Computed values

ωB97X-D3(BJ) run on gaseous YOF⁻, doublet, anion of: fluorooxoyttrium finished: Y-O distance = 1.856 Å, Y-F distance = 2.098 Å, F-Y-O angle = 115 degrees